DFT results

compound	space group	case	method	remark	result
orthorhombic NbIrSi	Pnma, no. 62	-	GGA-PBEsol	-	ΔH_f -0.91 eV/atom
MnP-type PtGe(100) slab	-	8.6 Å film	GGA-PBE	-	D(E) averaged from about 0.2 eV below to about 0.2 eV above E_F 0.455 states/eV per atom
half-Heusler ScNiSb	F-43m	-	LDA	doubtful: it includes the strain energy of another functional's geometry	ΔH_f -0.94 eV/atom
Al2SeS	P-6m2	Zn substituting for Al (next to 1 Al and 3 S), 1 in 16	LDA	doubtful	net spin magnetisation per cell 0.000 μB; maximum spin magnetic moment on a single atom 0.000 μB